Simulation summary

compound, space group, case, theory, remark, result
Sr2CaTi3Pd6Sb6, P-3m1, -, DFT-r2SCAN, the magnetic order is undecided, net magnetic moment μ 0.2 μ_B/atom
Ho2Mg3Ga6Al9, R-3m, -, "r2SCAN, from the optical spectrum", -, "ωp,intra 5.47 eV"
MoTc4Si3, Cmcm, -, r2SCAN with the coupling to phonons, -, "r2SCAN electronic specific heat coefficient γ, including any spin-orbit correction 23.21 mJ/(mol K²)"
Ti2NbC3, P-3m1, -, DFT-r2SCAN, -, net magnetic moment μ 0.0 μ_B/atom
Sc4Mo3, R-3, -, DFT-r2SCAN, -, volume per atom 20 Å³ per atom
K2AgAuTe2, C2/m, -, DFT-r2SCAN, -, bulk elastic modulus 15 GPa
MgAl2SiP4, Pc, -, DFT-r2SCAN, -, r2SCAN electronic dielectric constant 7.53
Mo2F, P-3m1, -, DFT-r2SCAN, -, volume per atom 13 Å³ per atom
Co3Ni3CuSi14, R3, "(41-50) surface, no spin", DFT-r2SCAN, -, surface energy γ 1.5 J/m2
SrCu10O6, Aea2, -, r2SCAN+U, -, formation energy from the elements -0.9 eV atom⁻¹
TiGeO4, I-4m2, -, Slack's formula on r2SCAN's elastic constants, -, lattice thermal conductivity at 300 K from the Slack model 11.5 W/m-K
SmHgW2O8 (0 1 -2), P-1, -, r2SCAN+rVV10, -, surface energy γ 0.7 J/m2